| Crystal | Symmetry | Functional | Volume [Å³/atom] |
|---|---|---|---|
| Pb26BeS27 | R3m | r2SCAN+rVV10 | 26.2 |
| orthorhombic HfZr$_2$CTe | Pnma, No. 62 | r²SCAN | 18.6 |